DFT results

orthorhombic ScIr2Si4 [No. 62] by r²SCAN -> density of states at the Fermi level with spin-orbit coupling 0.20 per eV per atom, binding energy per atom relative to free atoms (SOC included) 5.84 eV atom⁻¹
monoclinic Sr8AsN4 [No. 12] by r2SCAN+rVV10 -> per-atom electron population of the occupied As(4s) states 1.8, centre of gravity of the occupied As 4s states with respect to the Fermi energy -9.75 eV, per-atom electron population of the occupied As(4p) states 4.8, centre of gravity of the occupied As 4p states with respect to the Fermi energy -1.63 eV, per-atom electron population of the occupied N(2p) states 4.8, centre of gravity of the occupied N 2p states with respect to the Fermi energy -1.51 eV
tetragonal Ba2MgZn [No. 123] by r²SCAN -> atomic volume 38 Å^3/atom
cubic Rb2AgEuCl6 [No. 225] by HSE06 -> calculated smallest direct band-gap energy E_g,dir 1.11 eV
AgBi5Nb4O18 [Cm] by r²SCAN -> splitting of the top two valence bands 0.11 eV
monoclinic La2Mg3Ni2Ga [No. 8] by r²SCAN -> closest La–Ni contact distance 2.55 angstrom, closest Ni–Ga contact distance 2.57 angstrom, closest Mg–Ni contact distance 2.60 angstrom
hexagonal RaMnS3 [No. 194] by r²SCAN -> energy above hull (E_hull) 0.0 meV/atom, crystal binding energy relative to isolated atoms 4.17 eV atom⁻¹, mass per unit volume 5.38 g/cm^3, heat of formation with spin-orbit effects included -1.459 eV atom⁻¹
C15H11ClN2O3 [P-1] by r2SCAN+rVV10 -> mean Bader atomic volume of carbon 9.3 Å³, mean Bader atomic volume of hydrogen 6.5 Å³, mean Bader atomic volume of oxygen 15.4 Å³, mean Bader atomic volume of nitrogen 22.3 Å³, mean Bader atomic volume of chlorine 30.0 Å³
Ca5LaPt6 [Cmmm] by r²SCAN -> C_abs/V of a small sphere in water (400–700 nm) 25 μm²/μm³, C_abs/V of a small sphere in water (700–1350 nm) 4.1 μm²/μm³
Ca3Ag9In2 [Immm] by r²SCAN -> mean Bader atomic volume of calcium 15.1 Å³, mean Bader atomic volume of silver 24.0 Å³, mean Bader atomic volume of indium 23.6 Å³
BiSb2Te3 [P-3m1] by r2SCAN+rVV10 -> average net Bader charge per Bi atom 0.72 e, average net Bader charge per Sb atom 0.32 e, average net Bader charge per Te atom -0.46 e
orthorhombic Sr2MnSb2 [No. 62] by r2SCAN+rVV10 -> E_f -1.0 eV atom⁻¹
orthorhombic Ti2TaCo3 [No. 74] by r²SCAN -> size of the spin moment per titanium atom with spin-orbit interaction included 0.18 Bohr magnetons, size of the spin moment per cobalt atom with spin-orbit interaction included 1.49 Bohr magnetons, total spin magnetic moment with spin-orbit coupling 3.74 μB per formula unit
W4Mo [I4/m] by r²SCAN -> optical dielectric constant (real part, 633 nm) 6.3, absorptive part ε_2 of the complex permittivity for 633 nm light 27
cubic magnesium telluride [No. 225] by r2SCAN+rVV10 -> B_0 52 GPa
rhombohedral Mg2Cu9In [No. 166] by r²SCAN -> plasma frequency 6.80 eV, root-mean-square Fermi velocity 8.41 ×10⁵ m/s, resistivity–mean free path product (ρλ) 9.53 ×10⁻¹⁶ Ω m², smallest intraband plasma frequency 6.66 eV, max. plasma freq. 7.07 eV, resistivity × MFP along the best axis 9.24 ×10⁻¹⁶ Ω m²
tetragonal Zr4Cu3Zn [No. 123] by r²SCAN -> mean Bader atomic volume of zirconium 16.1 Å³, mean Bader atomic volume of copper 19.1 Å³, mean Bader atomic volume of zinc 19.8 Å³
monoclinic LaCoF7 [No. 14] by HSE06 -> largest sphere-integrated Co moment magnitude 0.91 Bohr magnetons
rhombohedral K3Sc3NpTe8 [No. 166], 237Np nuclear gamma resonance (NGR) spectrum by r2SCAN+rVV10 -> isomer shift (IS) at the Np site relative to NpAl2 3 mm/s
monoclinic Cs2RbLaBr6 [No. 14] by r2SCAN+rVV10 -> per-atom electron population of the occupied Cs(5p) states 6.0, occupied Cs 5p band centre relative to the VBM -6.19 eV, per-atom electron population of the occupied Rb(4p) states 6.0, occupied Rb 4p band centre relative to the VBM -8.69 eV, per-atom electron population of the occupied La(5d) states 1.6, per-atom electron population of the occupied La(4f) states 0.2
monoclinic MnAl2 [No. 15] by r²SCAN -> B_0 96 GPa
orthorhombic Pd8In2Se [No. 71] by r²SCAN -> unscreened Drude plasma energy 4.02 eV, minimum Drude plasma frequency over polarization directions 3.34 eV, −ε_1/ε_2 at 633 nm 0.34, solar absorptance α_s (opaque) 39 %, luminous transmittance of a 10 nm thick film 26 %, energy width ΔE of the hyperbolic window 0.00 eV
orthorhombic Ti3BO [No. 63] by r²SCAN -> closest Ti–O contact distance 2.02 angstrom, closest Ti–B contact distance 2.24 angstrom
orthorhombic Tl2BaUCl8 [No. 47] by r2SCAN+rVV10 -> average electron effective mass 33.00 m_0